According to rSCAN, Li2TaNbO6 [#146] (at 10 GPa) has a theoretical direct gap E_g,dir of 4.487 eV.
At the DFT-PBEsol level, RuCoNi2Si8 [#160] (at 4 GPa) shows a dilatation ΔV/V of -2.162 %.
According to DFT-PBEsol, AlIn3Sb2As2 [#35] (at 3 GPa) has an atomic volume of 28.3 A^3/atom.
According to r²SCAN+rVV10, Cu2GaAlO4 [#164] has an elastic stiffness constant C33 of 570.9 GPa, an elastic stiffness constant C44 of 35.76 GPa, a Poisson's ratio (Voigt–Reuss–Hill average) of 0.319, an isotropic aggregate V_P of 7.045 km/s, a S-wave velocity of the polycrystalline material of 3.633 km/s and a Debye temperature from elastic constants of 556.6 K.
According to DFT (LDA), Cu2TlSe2O10 [#12] has an atomic volume of 13.3 A^3/atom.
At the DFT (r2SCAN) level, Sc2In2AlN5 [#12] (+0.75% [010] uniaxial strain) shows a hole effective mass (harmonic mean over directions) of 0.715 m_e, a strain energy per atom of 0.600 meV per atom and a σ_uniaxial (tensile > 0) of 2.497 GPa.
According to GW (G0W0@PBE), Mg3S2Se [#187] has a theoretical direct gap E_g,dir of 3.226 eV.
According to PET-OMat-S (machine-learned potential), Mo6PtAl [#200] has a lowest Γ-point phonon frequency excluding acoustic modes (imaginary reported as negative) of 103.3 1/cm.
At the DFT-PBE level, YSc2N3 [#164] (remark: without LO-TO splitting) shows a highest phonon wavenumber at q = 0 (without LO–TO splitting) of 606 1/cm.
At the MS2 level, GeF2 (germanium difluoride) [#62] shows a theoretical direct gap E_g,dir of 4.146 eV.
At the DFT-PBE level, InAlAsSb [R3m] shows an atomic volume of 29.7 A^3/atom.
According to DFT (r2SCAN), Sc [Fm-3m] has a compression modulus of 52 GPa. Experiment gives Sc (α, close-packed hexagonal, P63/mmc) a bulk modulus of 56.6 GPa (300 K).